DD-RSH-CAM predicts that trigonal H2 La2 S1 Te1 (No. 164) (under uniaxial strain of +2% in the [1-100] direction) has a theoretical energy gap of 2.58 eV.
MN12-SX predicts that Li2YScTe4 (P2/m) has a theoretical energy gap of 1.76 eV.